{"compound": "Ba4RhAsCl2", "space_group": "P2/m", "method": "WC", "m_e* [m_e]": 0.42}
{"compound": "MgPbPAs", "space_group": "I212121", "method": "LDA", "m_e* [m_e]": 0.04}
{"compound": "SrTeO4", "space_group": "R-3m", "method": "PBEsol+U", "m_e* [m_e]": 0.45}
{"compound": "MgPbSe2", "space_group": "P-3m1", "method": "PBEsol", "m_e* [m_e]": 0.26}
{"compound": "Lu2S2Se", "space_group": "Immm", "method": "mTASK", "m_e* [m_e]": 0.44}
{"compound": "Ca5Se4Te", "space_group": "I4/m", "method": "r²SCAN+D3(BJ)-ATM", "remark": "doubtful", "m_e* [m_e]": 0.39}
{"compound": "TiOsIrAl", "space_group": "F-43m", "method": "HLE17", "remark": "doubtful: the gap is so narrow that the bands may be inverted", "m_e* [m_e]": 0.30}
{"compound": "Ag3NbSe2Te2", "space_group": "Cmm2", "method": "LDA", "remark": "doubtful", "m_e* [m_e]": 0.99}
{"compound": "RbCaSbBr6", "space_group": "P312", "method": "optB86b-vdW", "m_e* [m_e]": 0.90}
{"compound": "CsKTa2O6", "space_group": "Fm-3m", "method": "rMS-RPBEl", "m_e* [m_e]": 0.41}
{"compound": "Rb2PBr5", "space_group": "I4mm", "method": "rMGGAC", "m_e* [m_e]": 0.71}
{"compound": "PbSi7C8", "space_group": "P-4m2", "method": "r²SCAN", "m_e* [m_e]": 0.33}
{"compound": "BeZn2CdTe4", "space_group": "P-42m", "method": "r²SCAN", "m_e* [m_e]": 0.16}
{"compound": "Ba2SrO3", "space_group": "P-3m1", "method": "EV93", "m_e* [m_e]": 0.56}
{"compound": "Sr3Lu4O9", "space_group": "R3", "method": "BLYP", "m_e* [m_e]": 0.40}
{"compound": "GaB2P3", "space_group": "Imm2", "method": "rVV10", "m_e* [m_e]": 0.34}